DFT results

r2SCAN, initial state alone predicts that InWO4 (Pnma) (element: O) has an average O 1s binding energy in the initial-state approximation of 527.78 eV and a maximum O 1s BE difference between sites (initial-state estimate) of 0.18 eV.